Computed values

Crystal  Case  Theory  Remark  Result
excess carbon atom in a-W64B20N16  in one cell, at the highest saddle of the easiest endless path, with nearby atoms B 1.57, B 1.66, W 2.07, W 2.09, W 2.18 Å away  r²SCAN  a learned potential made the glass; no mode is imaginary here, as the unstable one also moves the host  vibration frequency of the softest of the three carbon modes in a static host 485 1/cm; median of the three carbon vibration frequencies in the frozen-host approximation 600 1/cm; frequency of the highest of three localized C vibrations with the host held fixed 786 1/cm
transition state for diffusion of C into the Al-terminated θ-CuAl2(001) surface  C at 1.4 at./nm², between its strongest binding sites 0 to 2.15 Å and 2.15 to 5 Å under the surface  rev-vdW-DF2  -  frozen-host vibration frequency of the carbon atom for the softer of its two modes transverse to the path 476 1/cm; frozen-host vibration frequency of the carbon atom for the harder of its two modes transverse to the path 579 1/cm